Simulation summary

| crystal | symmetry | theory | remark | energy relative to the composition-weighted average of ZnLuAlSeTe₃ and ZnLuGaSeTe₃ in their P1 forms [meV atom⁻¹] |
|---|---|---|---|---|
| Zn₂Lu₂AlGaSe₂Te₆ | P1, no. 1 | PBEsol+D3(BJ) | doubtful: it includes the strain energy of another functional's geometry | -0.078 |